Simulation summary

| Crystal | Symmetry | Functional | Result |
|---|---|---|---|
| Nb2Mn3Be | No. 166 | PBEsol | logarithmic mean energy of the phonons that couple 22.4 meV; London penetration depth without defects 71 nm; coherence length without defects 49 nm; spread of the superconducting gap over the Fermi surface 47 %; product of λ and the phonons' mean square energy 399 meV² |
| TiV2C3 | No. 12 | PBEsol | logarithmic mean energy of the phonons that couple 37.4 meV; London penetration depth without defects 55 nm; coherence length without defects 56 nm; spread of the superconducting gap over the Fermi surface 58 %; product of λ and the phonons' mean square energy 1357 meV² |
| LaCoC | No. 131 | PBEsol | logarithmic mean energy of the phonons that couple 15.3 meV; product of λ and the phonons' mean square energy 296 meV² |